Computed values

Task: estimate the TM result for Ta4Nb3VW4Mo4 in Amm2.
Answer: mean density of states in a window of roughly ±0.4 eV centred on E_F 0.763 states/eV per atom

Q: What does r2SCAN give for Sr3ZrFe2O9 in P-3m1?
A: The mean density of states in a window of roughly ±0.4 eV centred on E_F is 0.083 states/eV per atom, the near-E_F spin polarization is 70.88 % and the maximum local spin moment is 3.360 μB.

Task: estimate the HSE06 result for a neutral Al-on-Ga antisite in InGa2AlAs4 in C2/m (32-atom cell).
Answer: mean density of states in a window of roughly ±0.4 eV centred on E_F 0.289 states/eV per atom

Task: estimate the r2SCAN result for Mn incorporated on the Fe sublattice in Fe₃Ga in Pm3̄n, no. 223 (1 in 24).
Answer: mean density of states in a window of roughly ±0.4 eV centred on E_F 0.610 states/eV per atom, near-E_F spin polarization -35.85 %, total spin magnetic moment of the cell 61.51 μB and maximum local spin moment 3.229 μB

Task: estimate the HSEsol result for Ag incorporated on the Mg sublattice (next to 3 In, 3 Ir, 4 Mg and 1 Ni) in Mg₄IrNiIn₂ in P6̄m2, no. 187 (1 in 16).
Answer: mean density of states in a window of roughly ±0.4 eV centred on E_F 0.373 states/eV per atom

Task: estimate the r2SCAN result for La₅CuBi₃ in P6₃/mcm, no. 193 (remark: doubtful: a missing or small moment may come from starting with too little spin, or none).
Answer: mean density of states in a window of roughly ±0.4 eV centred on E_F 1.031 states/eV per atom

Q: What does HSE12 give for Sc₂PdCu in Fm3̄m, no. 225?
A: The mean density of states in a window of roughly ±0.4 eV centred on E_F is 0.503 states/eV per atom.

Q: What does HSE06 give for a neutral Au-on-Pd antisite in Pd6AuIn8 in R-3 (30-atom cell)?
A: The mean density of states in a window of roughly ±0.4 eV centred on E_F is 0.283 states/eV per atom.

Task: estimate the HSE06 result for neutral antisite Ba on the Sr sublattice (12-fold site) in BaSr₂Zn in P4mm, no. 99 (32-atom cell).
Answer: mean density of states in a window of roughly ±0.4 eV centred on E_F 0.885 states/eV per atom

Q: What does SCAN give for Sc incorporated on the Mo sublattice in WMoS₂Te₂ in P2₁/m, no. 11 (1 in 4)?
A: The mean density of states in a window of roughly ±0.4 eV centred on E_F is 0.339 states/eV per atom.

Q: What does EV93 give for fluorite-type PtSn₂ in Fm3̄m, no. 225?
A: The mean density of states in a window of roughly ±0.4 eV centred on E_F is 0.325 states/eV per atom.

Task: estimate the r2SCAN+D3(BJ)-ATM+SOC result for P incorporated on the C sublattice in Nb₃Mo₃CN₅ in P3m1, no. 156 (1 in 4).
Answer: mean density of states in a window of roughly ±0.4 eV centred on E_F 0.436 states/eV per atom

Task: estimate the PBEsol result for Pt₂Ni₃B₂ in C2/m, no. 12.
Answer: mean density of states in a window of roughly ±0.4 eV centred on E_F 0.609 states/eV per atom

Task: estimate the r2SCAN result for Mo incorporated on the Nb sublattice in Nb₂Ni in I4/mcm, no. 140 (1 in 16).
Answer: mean density of states in a window of roughly ±0.4 eV centred on E_F 0.990 states/eV per atom

Q: What does HSE12s give for Hf substituting for Sb in Cu3SbS4 in Pmn21 (1 in 4)?
A: The mean density of states in a window of roughly ±0.4 eV centred on E_F is 0.322 states/eV per atom.

Task: estimate the SG4 result for Cu3Sn in P63/mmc.
Answer: mean density of states in a window of roughly ±0.4 eV centred on E_F 0.259 states/eV per atom